Simulation summary

According to DFT-HSE06, O_i in the interfacial region of Al2O3 on Si(001) (5.2 Å into the amorphous Al2O3 from interface 2, the lower (001) face of Si against Al2O3, bonded to 2 Al + 1 O at charge 0, bonded to 3 Al at charge -2) (remark: one site in one model; one charge is only metastable; its depth differs with its charge; this method missed its lab check) has a 0/-2 trap level above the silicon valence band edge of -0.92 eV, an energy from the 0/-2 defect level up to the conduction band minimum of silicon of 2.05 eV, an E_t − E_v (0/-2), a-Al2O3 of 2.08 eV and a trap depth below the conduction band of amorphous Al2O3, 0/-2 transition of 3.35 eV.
According to harmonic transition-state theory on RPBE//rev-vdW-DF2, POF3* dissociation to PF3* + O* at the (100) surface of rhodium (remark: the reactant is unbound in this method, so this means little) has a log10 k_fwd (s⁻¹) at 200 °C of 11.5, a log10 k_fwd (s⁻¹) at 300 °C of 11.8 and a log10 k_fwd (s⁻¹) at 400 °C of 12.0.
According to LAK on r2SCAN geometries, an O atom (bonded to 3 In and 1 Zn; 3.84 Å from the defect) at interstitial H (charge +1; as a hydroxyl; nearest metals In at 2.5 Å, Zn at 2.5 Å, In at 2.6 Å, In at 2.8 Å and In at 3.0 Å) in amorphous mixed oxide of indium, gallium and zinc in the atomic proportions 4:1:1 (remark: such values missed their lab check; a learned potential made the glass; the sign means little, as η is near 1) has a ¹⁷O quadrupole coupling constant (C_Q) of 2.25 MHz.
At the binary-encounter-Bethe (BEB) theory on Hartree-Fock orbitals with an ωB97M-V threshold level, gaseous P(OH) (name: hydroxophosphorus) (remark: this method missed its lab check) shows a total electron-impact ionization cross section at the peak of 5.23 Å².
According to PBEsol on HSE06 geometries, Nb(Al) in alpha-Al2O3 (charge +1, spin 1/2, about C1 symmetry, nucleus: Al with 6 O at 1.84 to 1.99 Å, 3.54 Å from the atom with the most spin) has an aluminum-27 nuclear quadrupole coupling eQV_zz/h of -3.27 MHz and an integrated spin magnetization in the atom's Voronoi volume of 0.007 electrons.
According to binary-encounter-Bethe (BEB) theory on Hartree-Fock orbitals with an ωB97M-V threshold, gaseous NbHEt4 (name: tetraethylhydridoniobium) (remark: not checked against measurements) has a total electron-impact ionization cross section at the peak of 28.2 Å² and a peak position of the electron-impact ionization cross section of 72 eV.
At the r2SCAN+rVV10 level, the etch step (*Ge)2(*GeH)Ge(OH) + HF(g) + HF(g) → (*Ge)2GeF(OH) + *GeH2 + HF(g) (HF breaking the Ge-Ge dimer bond, with a second HF as the proton's relay) on Ge(100)-(2×1) fully covered by OH–Ge–Ge–H dimers, all oriented the same way within the row (reacting Ge with initial Ge–O 1.80 Å and Ge–Ge 2.44, 2.45, 2.51 Å, 2.51 Å bond cleaved, 1.28 nm² supercell) (remark: its k-points omit Γ, so the gap may be too wide) shows a highest occupied orbital energy of the initial slab on the absolute vacuum scale of -5.08 eV, an E_LUMO − E_vac of the slab before reaction of -3.68 eV, an E_HOMO − E_vac of the slab (after the step, any gaseous product desorbed) of -5.11 eV and a lowest unoccupied orbital energy ε_LUMO of the slab relative to E_vac (post-step, any volatile product removed) of -3.64 eV.
According to r2SCAN on HSE06 geometries, the Al(Zr)-F(O) complex in m-ZrO2 (charge +1, spin 1/2, on the O site with 3 Zr at a mean 2.09 Å, about C1 symmetry, nucleus: O with 1 Al at 1.98 Å and 3 Zr at 2.15 to 2.34 Å, 2.68 Å from the atom with the most spin) (remark: a lower, rearranged state exists; in a test radical the isotropic part was over 25% off the all-electron value) has a ¹⁷O isotropic hyperfine coupling constant of -3.75 MHz and a ¹⁷O dipolar hyperfine coupling T (A∥ = a_iso + 2T) of -5.17 MHz.
According to RPBE on rescaled r2SCAN geometries, interstitial Ar in TiSi2 (Fddd) (Ar takes a site of Si and pushes that atom out, under 1 bar of Ar, if no compound forms) (remark: not checked against measurements; the small cell strains the interstitial, raising its energy) has a log10 of the argon solubility (atoms per host atom) at 100 °C of -125.2, a log10 of the argon solubility (atoms per host atom) at 400 °C of -72.4 and a log10 of the argon solubility (atoms per host atom) at 800 °C of -47.9.
At the r2SCAN ΔSCF on r2SCAN+rVV10 geometries level, a Cl atom (bonded to 2 Ga of the surface) of reacted HfCl4 (split into Cl3Hf (on Ga and O) and Cl (on Ga)) on bare β-Ga2O3(010) (coverage 0.73 per nm²) (remark: its lab check passed, but had no case like this; the surface is metastable, as it has a lower form; other products may be lower) shows a binding energy E_b of the chlorine 2p3/2 level with respect to the vacuum level of the surface without adsorbates (calibrated to one measured line) of 205.65 eV.
At the LDA + Kubo-Greenwood on PBEsol geometries level, randomly distributed Ti_Si substitutional defects in TiSi (Pnma) (6.2 per 100 lattice sites, i.e. 12% of the Si sublattice, ferromagnetic initialization, static lattice, directionally averaged) (remark: may be somewhat high, as the method gives the perfect crystal a resistivity too; the host has few or slow carriers, so it may be off severalfold; relaxed without spin) shows a single-spin-channel residual resistivity ρ_0 (spin parallel to the initial magnetisation) of 340 uOhm cm and a single-spin-channel residual resistivity ρ_0 (spin antiparallel to the initial magnetisation) of 340 uOhm cm.
At the r2SCAN+rVV10 level, tetragonal (P42/nmc) HfO2 co-doped with 9.38 at.% Sc and 9.38 at.% V (cation basis) (fully relaxed, single Hf26Sc3V3O64 SQS) (remark: the tetragonal cell is distorted, and is tetragonal only on average; the cell is held, and may deform if free) shows an effective polar optical phonon frequency of 215 1/cm.
At the r2SCAN+rVV10 level, one manganese atom on free-standing graphene with a six-atom hole (one ring) whose 6 rim atoms each carry one hydrogen atom (at the highest point of the minimum-energy path through the sheet) (remark: the highest hop lies on one face, not in the crossing) shows a distance from the sheet's mid-plane of 1.32 Å, a QTAIM charge of Mn of 0.78 e, a μ_Mn (Hirshfeld) of 4.69 Bohr magnetons and a total spin moment of the cell of 5 Bohr magnetons.
According to ωB97M-V/SMD//B3LYP-D4, the aqueous cleavage of the Si-Sb bond of SiH2(OH)-SbH2 (a cluster model of antimony-doped silicon) by HF2⁻ with NH4⁺ (microsolvated by 3 additional H2O, c(preassociated etchant) = 1 mol/L, associative path) (remark: this method missed its lab check) has an electronic energy change from the isolated reactants to the product complex of -133.5 kJ/mol.
At the rev-vdW-DF2//r2SCAN+rVV10 level, the reaction Fe* + 2 Cl* + NH3(g) → Fe vacancy + FeCl2(NH3)(g) at a top Fe atom (originally bonded to 5 Cl) on FeCl2(10-14) (1.50 nm² cell) (remark: not checked against measurements; includes a rearrangement of the surface; its electronic state is in doubt; the vacancy's form may be peculiar to r2SCAN+rVV10) shows a net reaction energy per atom removed of 0.34 eV.
According to DFT-HSE06, P on Si's site with added H near the interface of nitrided SiO2 on the polar faces of 4H-SiC (3.3 Å into the 4H-SiC from interface 1, the Si face, (0001), of 4H-SiC against nitrided SiO2) (remark: one site in one model) has a net spin magnetic moment in charge state +1 of 1 Bohr magnetons and a Hirshfeld spin population of the most spin-polarized atom, P, charge state +1 of 0.35 Bohr magnetons.
At the DD-r2SCAN level, Ta(Al) in wurtzite AlN (P6_3mc) (μ_tot(q = +1) = 1 μB, μ_tot(q = 0) = 2 μB) (remark: such values missed their lab check) shows a vertical emission energy for recombination of a conduction band electron with the defect in charge state +1 of 1.34 eV, a vertical electron photoionization energy of the defect in charge state 0 of 2.97 eV, a vertical emission energy for radiative hole capture at charge state 0 of 3.68 eV and a vertical optical ionization energy, hole to the valence band, initial charge state +1 of 5.31 eV.
According to HSE06 (relaxed in HSE06), interstitial Cl in amorphous In-Ga-Zn oxide (In:Ga:Zn = 2:3:1) (mean over sites) (remark: a learned potential made the glass; not checked against measurements; a lower hop is often missed; one hop doesn't show how mobile it is) has a lowest barrier to a single site-to-site hop of Cl, q = -1 of 1.12 eV.
At the HSE06+D3(BJ)//r2SCAN+rVV10 level, a single V adatom on Si(111), with one Cl on each top Si atom (remark: the same calculation in r2SCAN+rVV10 missed its lab check on metal adatoms; the adatom is metastable, as it's lower once it enters or rearranges the surface; the program warned about an electronic state; may depend on the cell and k-mesh) shows an adatom adsorption energy E_ads (gas-phase atom as zero, negative if bound) of -2.758 eV.
At the optB86b-vdW on r2SCAN geometries level, vacancy-mediated migration of Ca in NiSi (Pnma) (Si sublattice, paired with V_Si, lattice parameters b < a < c, rich limits at the elemental references or the onset of spontaneous vacancy formation, other compounds not considered) (remark: the same calculation in r2SCAN missed its lab check; an upper bound; diffusion in real samples may be far faster) shows an E_a for diffusion, equilibrium c_v, Ni-rich of 1.57 eV and an E_a for diffusion, equilibrium c_v, Si-rich of 2.55 eV.
At the r2SCAN+rVV10//rev-vdW-DF2 level, HCO on Ru(10-15) with 1.2 dmpd nm⁻² preadsorbed (1.69 nm² cell, dmpd: 2,4-dimethylpentadienyl) (remark: the same calculation in rev-vdW-DF2 missed its lab check on clean surfaces) shows a ΔE_f (vs. CH4(g), H2O(g), H2(g)) of 0.62 eV.
At the transition-state theory with Eckart tunneling on PBE0-D3(BJ)//ωB97X-D3(BJ) level, the gas-phase conversion of SiH2(OCH3)2 to SiH3OCH3 via protonolysis by H2 with release of CH3OH (remark: the same calculation in ωB97M-V missed its lab check on rates) shows a log₁₀ of the rate coefficient in cm³ molecule⁻¹ s⁻¹ at 100 °C in the high-pressure limit of -40.2, a log₁₀ of the rate coefficient in cm³ molecule⁻¹ s⁻¹ at 200 °C in the high-pressure limit of -34.3, a log₁₀ of the rate coefficient in cm³ molecule⁻¹ s⁻¹ at 300 °C in the high-pressure limit of -30.4 and a log₁₀ of the rate coefficient in cm³ molecule⁻¹ s⁻¹ at 400 °C in the high-pressure limit of -27.6.
At the PBEsol on rescaled r2SCAN geometries level, P(i) in Ni3Al (Pm-3m) (P2 partial pressure of 1 bar, provided no compound precipitates) (remark: not checked against measurements; run without spin, though r2SCAN would give the crystal moments; beyond the dilute limit, so only a formal value) shows a log10 of the phosphorus solubility (atoms per host atom) at 100 °C of 7.6, a log10 of the phosphorus solubility (atoms per host atom) at 400 °C of 1.6 and a log10 of the phosphorus solubility (atoms per host atom) at 800 °C of -1.1.
According to DFT-r2SCAN, an O vacancy near the interface of HfO2 on In-terminated InP(001) (2.1 Å into the amorphous HfO2 from interface 1, the upper cation-terminated (001) face of InP against HfO2, at a site bonded to 3 Hf, Fermi level at the VBM of InP, against O2 molecules) (remark: one site in one model; includes a wider rearrangement of the stack; not converged with the cell's size; a lower structure may be missing; not checked against measurements) has a formation energy, charge state +2 of 0.19 eV.